Calculated properties

At the r2SCAN+rVV10 level, the reaction AsHC(CH3)3* → AsH* + H* + CH2C(CH3)2(g) (β-hydride elimination; the group's β H atom goes to a surface Ge atom that is two bonds from its site) at the two atoms of one dimer (Ge-AsHC(CH3)3 and Ge-H) on Ge(001) 2×1 surface without co-adsorbates (surface cell area 2.56 nm²) (remark: not checked against measurements; a lower path may exist) shows an activation barrier of 2.32 eV and a reverse barrier (from the adsorbed products) of 1.41 eV.
At the HSE06-D3(BJ)//r2SCAN+rVV10 level, the etch step (*N)2(*NH)SiCl + H2O(g) → (*N)2(*NH)Si(OH) + HCl(g) (H2O replacing Cl) on β-Si3N4(0001) with 6.0 NH2 and 6.0 NH per nm² (1.50 nm² cell) (remark: r2SCAN+rVV10 missed its lab check on barriers; the saddle may be that of another motion) shows an activation barrier (from the adsorbed state) of 1.73 eV, a transition-state energy (relative to the separated reactants) of 1.32 eV and a reverse barrier (from the adsorbed products) of 1.48 eV.
At the ωB97M-V//r2SCAN+rVV10 level, the ligand transfer F* + SiF2Cl2 → Cl* + SiF3Cl, which hands Cl to a top Si atom (originally bonded to 3 O and 1 F) on α-cristobalite SiO2(101) at a surface fluorine density of 4.9 nm⁻² (surface unit cell of 1.63 nm²) (remark: r2SCAN+rVV10 missed its lab check on barriers) shows an activation barrier (from the adsorbed state) of 2.00 eV, a transition-state energy (relative to the separated reactants) of 1.64 eV, a reverse barrier (from the adsorbed products) of 1.87 eV and an overall barrier (largest rise from any state to a later one, desorption included) of 2.00 eV.
According to RPBE//r2SCAN+rVV10, the reaction Ge2H6(g) → Ge2H5* + H* (dissociative adsorption) at the two atoms of the upper terrace's last dimer (bare Si and bare Si) on otherwise H-terminated Si(001)-(2×1) with rebonded SB steps (surface cell area 4.73 nm²) (remark: r2SCAN+rVV10 missed its lab check on barriers) has an activation barrier (from the adsorbed state) of 0.15 eV, a transition-state energy (relative to the separated reactants) of 0.24 eV, a reverse barrier of 2.09 eV and an overall barrier (largest rise from any state to a later one) of 0.24 eV.
At the RPBE//r2SCAN+rVV10 level, the ligand transfer Cl* + SiI(CH3)3 → I* + SiCl(CH3)3, which hands I to a top Hf atom (originally bonded to 4 O and 3 Cl) on chlorinated monoclinic HfO2(-111), with 9.2 Cl per nm² (1.31 nm² cell) (remark: r2SCAN+rVV10 missed its lab check on barriers; a lower path may exist; includes the strain of a crowded layer) shows an activation barrier (from the adsorbed state) of 2.64 eV and a transition-state energy (relative to the separated reactants) of 2.89 eV.
According to r2SCAN+rVV10, the reaction O-InCl2* + H2O → O-InCl(OH)* + HCl (co-reactant's ligand exchange; following O-H* + InCl3 → O-InCl2* + HCl; the grafted In is bonded to one O and one OH of the surface) on hydroxylated rutile SnO2(110) with 4.7 terminal OH and 4.7 bridging OH per nm² (surface cell area 1.29 nm²) (remark: this method missed its lab check on barriers; sensitive to the slab's thickness) has an activation barrier (from the adsorbed state) of 1.15 eV, a transition-state energy (relative to the separated reactants) of 0.14 eV and a reverse barrier (from the adsorbed products) of 0.01 eV.
According to RPBE//r2SCAN+rVV10, the etch step *Al + *NH2 + HCl(g) + H2O(g) → *Al-Cl + H2O(g) + NH3(g) (HCl turning NH2 into NH3, with H2O as the proton's relay) on AlN(10-10), with one NH2 on each top Al and one H on each top N (0.93 nm² cell) (remark: not checked against measurements; a higher saddle may lie on the way; the saddle covers only a later part of the step) has an activation barrier (from the start of the path) of 1.28 eV, a transition-state energy (relative to the separated reactants) of 0.07 eV and an overall barrier (largest rise from any state to a later one, desorption included) of 1.28 eV.
At the r2SCAN+rVV10 level, the etch step CF4(g) → CF3 (on 1 O and 1 Sr) + F (on 4 Sr and 1 Ti), with the surface's Ti-O, Sr-O and Sr-O parted (CF4 breaking its C-F bond) on bare tetragonal SrTiO3(001), SrO-ended (1.21 nm² cell) (remark: not checked against measurements) shows an activation barrier (from the adsorbed state) of 1.53 eV, a transition-state energy (relative to the separated reactants) of 1.23 eV, a reverse barrier of 4.58 eV and an overall barrier (largest rise from any state to a later one) of 1.53 eV.
According to rev-vdW-DF2//r2SCAN+rVV10, the reaction O-H* + SiH3(NiPr2) → O-SiH3* + HNiPr2 (first ligand exchange) on Si0.5Ge0.5(100) surface with every dimer capped by OH at Si and H at Ge, on alternating sides of the row (surface cell area 1.22 nm²) (remark: r2SCAN+rVV10 missed its lab check on barriers; one random arrangement of the alloy) has an activation barrier (from the adsorbed state) of 0.35 eV, a transition-state energy (relative to the separated reactants) of -0.33 eV, a reverse barrier (from the adsorbed products) of 0.77 eV and an overall barrier (largest rise from any state to a later one, desorption included) of 0.35 eV.
According to rev-vdW-DF2//r2SCAN+rVV10, the etch step (*NH)2(*O)Si(OH) + HF(g) + HF(g) → (*NH)(*O)SiF(OH) + *NH2 + HF(g) (HF breaking the Si-N back bond, with a second HF as the proton's relay) on NH2/OH/NH-terminated a-Si2N2O (1.7, 3.4 and 3.4 groups/nm², respectively) (Si site with initial bond lengths Si-O 1.62, 1.66 Å and Si-N 1.70, 1.73 Å, breaking the 1.73 Å bond, 1.18 nm² cell) (remark: r2SCAN+rVV10 missed its lab check on barriers; a higher saddle may lie on the way; its edge-sharing tetrahedra may be unusually reactive; one patch of a glass that a learned potential made; one site of one small amorphous model; the surface is metastable, as it has a lower form) has an activation barrier (from the adsorbed state) of 0.85 eV, a transition-state energy (relative to the separated reactants) of -0.82 eV and a reverse barrier (from the adsorbed products) of 0.74 eV.
According to r2SCAN on r2SCAN+rVV10 geometries, the reaction Si-H + NH3 → Si-NH2 + H2 of one molecule with one Si-H bond in silicon-rich hydrogenated amorphous silicon nitride (SiN:H) with 13% H (modelled as Si52N56H16) (at one 1.48 Å bond picked for a low transition state, with the attacked Si bonded to 1 H and 3 N, and the leaving H to 1 Si) (remark: barely checked against measurements; the glass is a bond-switching model; other bonds change too; probably about 0.2 eV too low, to judge by coupled cluster on molecules; includes the molecule's move from another atom, where it may react more easily; a higher saddle may lie on the way) has an activation barrier (from the molecule's lowest state beside the bond) of 1.38 eV.
According to RPBE//r2SCAN+rVV10, the reaction BCl3 → BCl2* + Cl* (dissociative adsorption) on clean (0001) surface of the α polymorph of Al2O3 (surface cell area 1.37 nm²) (remark: r2SCAN+rVV10 missed its lab check on barriers) has an activation barrier (from the adsorbed state) of 0.02 eV and a transition-state energy (relative to the separated reactants) of -0.95 eV.
According to rev-vdW-DF2//r2SCAN+rVV10, the reaction AlMe2(OiPr) → AlMe(OiPr)* + Me* (dissociative adsorption) on bare anatase TiO2(101) (1.16 nm² cell) (remark: r2SCAN+rVV10 missed its lab check on barriers; a lower path may exist) has an activation barrier (from the adsorbed state) of 0.81 eV, a transition-state energy (relative to the separated reactants) of -1.53 eV and a reverse barrier of 0.94 eV.